Computed values

According to HISS, a (100)-oriented surface of zirconium disulphide [P21/m, No. 11] (14.4 Å thick film) has a calculated lowest direct bandgap of 2.452 eV.

At the HSE06 hybrid DFT level, a (100)-oriented surface of CaCu2GeSe4 [I-42m, No. 121] (9.1 Å thick film) shows a calculated lowest direct bandgap of 1.860 eV.

According to mBEEF, CsHSe [P21/m, No. 11] has a calculated lowest direct bandgap of 3.511 eV.

According to HISS, an ultrathin sheet of InSiTe3 [C2/m, No. 12] (2 ML) has a calculated lowest direct bandgap of 1.548 eV.